Crystal; Space group; Case; Theory; Result
Zn2AlO2N; Cmc21; temperature: 300; Boltzmann equation in r2SCAN; "r2SCAN Boltzmann-equation mean phonon linewidth relative to frequency at 300 K 0.85 %; wave-like tunneling fraction of the lattice thermal conductivity at 300 K from the Boltzmann transport equation with r2SCAN 0.95 %"
delafossite CuGaO2; R-3m; temperature: 300; DFT (PBEsol); PBEsol phonon thermal conductivity in the c direction at 300 K from the Boltzmann transport equation 38.59 W m-1 K-1
Li2SrBi2; P4/nmm; (112)-oriented surface; r2SCAN+rVV10; E_vac − EF 4.03 eV
Ca3Ir4Ge4; I-43m; -; r2SCAN meta-GGA; "lowest Grüneisen coefficient of Brillouin-zone-centre vibrations with frequencies exceeding 50 cm⁻¹ 0.33; Grüneisen constant of the highest-wavenumber vibration at the Brillouin zone centre 2.40; pressure coefficient of the highest zone-center phonon frequency 5.58 cm⁻¹ per GPa; maximum phonon frequency ω_max at the Gamma point (no NAC) 306 cm⁻¹; dω/dP of the highest Raman-active mode 5.58 cm⁻¹ per GPa; bulk modulus K under hydrostatic loading 132 GPa"
PrPd2Sn4; Cmcm; -; r2SCAN+rVV10, with independent particles; "thin-film extinction coefficient (k) at λ = 365 nm 2.84; refractive index n of the film at 365 nm 2.34"
MgHgZn2S4; I-42m; -; r2SCAN meta-GGA; "κ_lat along the a axis at 300 K from the phonon Boltzmann equation in r2SCAN 3.88 W m-1 K-1; κ_lat,b (300 K, BTE, r2SCAN) 3.88 W m-1 K-1; κph ∥ c (300 K, BTE, r2SCAN) 2.82 W m-1 K-1; r2SCAN BTE mean free path Λ50 at 50% thermal conductivity accumulation at 300 K 73.6 nm; isotope-pure κph at T = 300 K, averaged over directions (BTE, r2SCAN) 3.61 W m-1 K-1; 4ph scattering rate Γ_4ph normalised by the total rate for heat-carrying modes at 300 K (BTE with r2SCAN force constants) 25.7 %"
Ca7SiN6; Pbcn; wavelength: 355, thickness: 2000, diameter: 50, bias: 3, gap: G0W0, bands: semilocal; AMSET (on r2SCAN's bands); "electron mobility (μe) in the PD 69.7 cm²/Vs; μh (photodiode) 3.3 cm²/Vs"
ordered In1.75Ga0.25O3; C2/c; -; Boltzmann equation in r2SCAN; "wave-like tunneling fraction of the lattice thermal conductivity at 300 K from the Boltzmann transport equation with r2SCAN 8.72 %; max/min LTC anisotropy at 300 K (DFT-r2SCAN + BTE) 1.11; r2SCAN BTE phonon thermal conductivity κph in the direction of poorest heat conduction at 300 K 8.71 W m-1 K-1; r2SCAN Boltzmann-equation mean phonon linewidth relative to frequency at 300 K 1.97 %; r2SCAN direction-averaged lattice thermal conductivity κL at 300 K 9.12 W m-1 K-1"